Calculated properties

[r²SCAN+rVV10] Ba₂CuS₃ (Immm): G-modulus = 28 GPa, elastic modulus = 71 GPa
[DFT-r2SCAN] LiNi5Sn3 (Cmcm), (011) surface, no spin: E_surf = 1.0 J m⁻²